Calculated properties

## orthorhombic-II HfO2, -3% biaxial strain in the (001) plane
r2SCAN meta-GGA results
maximum distance from Hf to its first-shell neighbors: 2.499 Å
lattice strain Δd/d0 of the (001) planes: 2.522 %